PtS(101) with an AlP(100) overlayer by r²SCAN+rVV10 with HSE06 band edges => valence band offset of the film with respect to the substrate -1.04 eV, conduction band offset of the film with respect to the substrate -0.34 eV
film of Ti(0001) on MgS(100) by r²SCAN+rVV10 (remark: this method failed a lab check: work of separation) => interface separation energy 1.75 J/m^2
film of HoMg(110) on bcc W(110) by r²SCAN+rVV10 => interface separation energy 3.24 J/m^2, minimum distance across the interface d_min 2.76 Å, work function of the film minus that of the substrate -1.32 eV
GaSb/AlAs0.0625Sb0.9375 heterojunction on a (001) InP0.8125Sb0.1875 substrate by HSE06+SOC => conduction band offset of the second layer with respect to the first layer 0.162 eV, valence band offset of the first layer with respect to the second layer 0.506 eV, calculated band gap E_g of the first layer 0.669 eV, calculated band gap E_g of the second layer 1.337 eV